{"formula": "BiAgSCl₂", "sg": "Cmcm", "xc": "r2SCAN with spin–orbit coupling", "remark": "The undoped crystal's own electrons and holes change the coefficient by 10 μV/K or more up to 10¹⁹ per cm³ at 900 K, and the second set's often at heavier doping and lower temperature too. Those values hang on the gap, and on giving electrons and holes the same relaxation time. r2SCAN usually makes a gap too narrow. HSE06 gives these bands a gap of 1.55 eV", "600 K intrinsic carrier concentration [cm^-3]": 1.9e+16, "900 K intrinsic carrier concentration [cm^-3]": 7.9e+17}
{"formula": "AlMg₂AgSe₄", "sg": "I4̄2m", "xc": "r2SCAN+rVV10", "rms vibrational amplitude of silver along a single axis at T = 0 K [Å]": 0.055, "rms vibrational amplitude of magnesium along a single axis at T = 0 K [Å]": 0.061, "rms vibrational amplitude of aluminum along a single axis at T = 0 K [Å]": 0.053, "rms vibrational amplitude of selenium along a single axis at T = 0 K [Å]": 0.046}